## initially bare Mo(100), after adsorbing 15.2 Br per nm², 0.79 nm² cell
r²SCAN+rVV10 results
remark: a rebuilt layer, which a real surface needn't reach; from a provisional projection; r2SCAN+rVV10's magnetism here may be an artefact
bond-averaged Br-Mo ICOHP for added Br atoms with Mo coordination number 1: -4.20 eV
mean ICOBI per Br–Mo bond, added Br with 1 Mo neighbours: 0.88